With r2SCAN+rVV10, we obtain for a Ru monomer on W(100) (remark: the slab's magnetism may be an artefact) a dTS(ad–W), shortest, lowest-barrier hop of 2.35 angstrom, a zTS − z_top(clean) for the lowest-barrier hop of 1.87 angstrom, a q_Bader(TS), lowest-barrier hop of -0.54 e and an abs(ms) of the adatom from Hirshfeld partitioning, saddle point of the lowest-barrier hop of 0.80 Bohr magnetons.